Computed values

* RbTl2BiSe3 [P213], interstitial H: r2SCAN+rVV10, against HSE06's band edges depth of the donor charge transition level from the CBM 0.71 eV, acceptor level position above E_v 1.06 eV, deepest defect transition level, from the nearer of the VBM and CBM 0.71 eV
* Rb2LaThO3N [Pbcm]: HSE06 calculated minimum vertical gap between the valence and conduction bands 2.90 eV
* Ca5Mg4Ge4 [I4/m]: r²SCAN average vacancy-set energy 1.17 eV
* CaNi4B4 [P42/n], (130) surface, no spin: r²SCAN specific surface energy 1.52 J m⁻²
* NaCuO2 [Pnnm]: r2SCAN+U enthalpy of formation -1.11 eV/atom
* intermetallic Mn2Co2GaAl3 [C2/m]: r²SCAN maximum atomic magnetic moment μ_max 3.16 Bohr magnetons, volume magnetization μ_0M 0.00 T, magnitude of the spin polarization at the Fermi level 0.00 %, energy gain of the FM state over the most stable alternative spin configuration -23 meV per magnetic atom
* lead tin niobium sulfide (PbSnNb2S4) [P3m1]: r²SCAN density 6.08 g/cm3, energy above the lowest-energy combination of other phases 102 meV/atom, cohesive energy E_c 4.78 eV/atom, density of states at the Fermi level 0.48 per eV per atom
* Mn2AlSiAs4 [I-4]: r²SCAN maximum atomic magnetic moment μ_max 4.13 Bohr magnetons, volume magnetization μ_0M 0.57 T, magnitude of the spin polarization at the Fermi level 100 %, energy gain of the FM state over the most stable alternative spin configuration 18 meV per magnetic atom
* ZnGa7Al7PbAs16 [C2], (221) surface: r²SCAN specific surface energy 0.76 J m⁻²
* Ag2CdGeS4 [Pc]: r2SCAN+rVV10 bulk modulus B 61 GPa
* manganese tantalum sulfide (MnTa3S6) [Cmc21]: r2SCAN+rVV10 mean atomic volume 19.4 Å^3/atom
* Y2Th3Pa2Ge2Si11 [Pm]: r²SCAN enthalpy of formation -0.61 eV/atom
* tungsten molybdenum nitride (WMo3N4) [Cmc21], (041) slab: r²SCAN specific surface energy 2.36 J m⁻²
* lutetium platinum arsenide (LuPtAs) [P-6m2]: r²SCAN magnetization M 0.00 μB per atom
* Ag3Ga2(AsO4)3 [Ia-3d]: HSE06 calculated energy gap 2.45 eV
* InGaS3 [Pnnm]: r2SCAN+rVV10 elastic shear modulus 18 GPa, Young's modulus E 47 GPa
* Sc8(CN2)3N6 [P-31m]: HSEsol mean atomic volume 11.7 Å^3/atom
* K2Ba3Hf2O5ClF5(001) slab [P4/nmm], against: CdTe: band alignment (HSE06, as a correction to r2SCAN) HSE06 CBO vs. CdTe 3.49 eV, HSE06 valence band offset (hole barrier) from CdTe 0.09 eV, barrier height min(Φ_e, Φ_h) from CdTe at the HSE06 level 0.09 eV
* intermetallic BaAu2Sn [P63/mmc]: r²SCAN elastic shear modulus 18 GPa, Young's modulus E 49 GPa
* thorium osmium phosphide (ThOs2P2) [P3221]: r²SCAN elastic shear modulus 72 GPa, Young's modulus E 193 GPa
* titanium platinum aluminum nitride (Ti4Pt2AlN2) [P63/mmc]: a learned potential, on a structure that the potential relaxed and DFT didn't mean atomic volume of the structure optimised with a machine-learned potential and not with DFT 12.95 Å^3/atom, energy of formation ΔE_f from a machine-learned interatomic potential at the geometry optimized with that potential rather than DFT -1.151 eV/atom, energy relative to competing phases from a machine-learning potential, on a geometry optimized with the potential but not with DFT 182 meV/atom
* hafnium tungsten nitride (HfWN2) [P63/mmc], (10-11) slab: r²SCAN work function Φ 3.25 eV
* yttrium rhodium selenide (Y4RhSe3) [I-43m], (310) slab: r²SCAN specific surface energy 0.95 J m⁻²
* LiCuZnGeS4 [I-4]: HSE06+D3 enthalpy of formation -0.80 eV/atom
* CuMg2GaTe4 [I-42m], Hf on Ga's site: the study of a defect in HSE06 (with r2SCAN+rVV10's lattice and size correction) ionisation energy of the Hf donor (E_CBM − E_D) from HSE06 0.30 eV, min(E_T − E_V, E_C − E_T) for the deepest defect level in HSE06 0.30 eV
* hafnium tantalum carbide (HfTa3C4) [Pm-3m], H_i center: r²SCAN E_b of one added H atom -1.99 eV, relaxation volume of one H interstitial 3.1 Å3, change in total magnetic moment of the cell on adding one H atom 0.00 Bohr magnetons
* Li2ZrO3 [Cmmm]: r²SCAN bulk modulus B 130 GPa
* Bi3Pd3O11 [Pn-3]: r²SCAN bulk modulus B 157 GPa
* InAlSbAs [R3m], v_In^0 center, In-rich conditions: r2SCAN+rVV10 energy of formation 3.57 eV
* Na2Ti2Ge2O [I4/mmm], face: (0 0 1): r²SCAN weighted surface energy of the Wulff shape 0.57 J m⁻², percentage area of the main crystallographic form in the equilibrium habit 55 %, flatness of the minimum-surface-energy crystal shape 2.93, equilibrium crystal shape (ECS) elongation 1, sphericity of the Wulff shape 0.77, energy of formation of a 5 nm nanocrystal -0.933 eV/atom
* potassium rhenium oxide (K2ReO3) [Immm]: HSE06 calculated minimum vertical gap between the valence and conduction bands 1.94 eV
* schiavinatoite (NbBO4): r2SCAN+rVV10 magnetization M 0.00 μB per atom